Calculated properties

Task: estimate the r2SCAN result for a (01-12) slab of Li2ZrWO6 (space group R3).
Answer: surface energy 0.99 J/m2

Q: What does r2SCAN give for a (0001) slab of LiRuO3 (space group R3c) (remark: may be polar)?
A: The surface energy is 1.34 J/m2.

Q: What does r²SCAN+rVV10 give for the (010) surface of SrZrO3 (space group Pnma)?
A: The surface energy is 1.44 J/m2.

Q: What does r2SCAN give for a (140) slab of bridgmanite (MgSiO3)?
A: The surface energy is 1.16 J/m2.

Q: What does r2SCAN give for a (10-2) slab of LaNb3O9 (space group P21/m)?
A: The surface energy is 0.58 J/m2.

Task: estimate the r2SCAN result for the (211) surface of CaW2Al4 (space group I4/mmm).
Answer: surface energy 1.90 J/m2

Q: What does r²SCAN+D4 give for a (02-21) slab of CdSb2 (space group P-3m1)?
A: The surface energy is 0.50 J/m2.

Task: estimate the r²SCAN+rVV10 result for a (011) slab of LaGaTe2 (space group P21/m).
Answer: surface energy 0.56 J/m2

Task: estimate the r2SCAN result for the (100) surface of CaPbZr2O6 (space group Pmc21).
Answer: surface energy 0.74 J/m2

Task: estimate the r2SCAN result for the (114) surface of Mg4TeSe2S (space group P-4m2).
Answer: surface energy 0.49 J/m2

Task: estimate the r2SCAN result for a (001) slab of Ca2In2O5 (space group Pnma).
Answer: surface energy 1.13 J/m2

Task: estimate the r²SCAN+rVV10 result for a (310) slab of Tl2BeSnTe4 (space group I-42m).
Answer: surface energy 0.39 J/m2

Task: estimate the r2SCAN result for the (101) surface of Sc2PdAl (space group P4/mmm).
Answer: surface energy 1.52 J/m2

Q: What does r2SCAN give for a (11-20) slab of CuScS2 (space group P3m1)?
A: The surface energy is 0.73 J/m2.

Task: estimate the r2SCAN result for the (100) surface of Mn3Co4Al (space group I4/mmm).
Answer: surface energy 2.38 J/m2

Task: estimate the r²SCAN+rVV10 result for a (01-15) slab of InSbTe2 (space group R3m).
Answer: surface energy 0.32 J/m2

Q: What does r2SCAN give for the (312) surface of TiMo7 (space group P4/mmm)?
A: The surface energy is 3.11 J/m2.

Q: What does r²SCAN+rVV10 give for a (102) slab of AgC2O2 (space group P21/c)?
A: The surface energy is 0.39 J/m2.

Q: What does r2SCAN give for a (010) slab of Cs4P2Se9 (space group C2/c)?
A: The surface energy is 0.13 J/m2.

Task: estimate the r2SCAN result for a (110) slab of Ti3O5 (space group C2/m).
Answer: surface energy 1.02 J/m2

Q: What does r2SCAN give for a (116) slab of SmNi2Ge2 (space group I4/mmm) (no spin)?
A: The surface energy is 1.38 J/m2.

Q: What does PBEsol give for a (10-11) slab of LaAuCd (space group P-62m)?
A: The surface energy is 1.05 J/m2.

Task: estimate the r2SCAN result for a (110) slab of Ni5ZnAl2 (space group Cmmm) (no spin).
Answer: surface energy 2.23 J/m2

Task: estimate the r2SCAN result for a (100) slab of ScWC2 (space group I41/amd).
Answer: surface energy 1.33 J/m2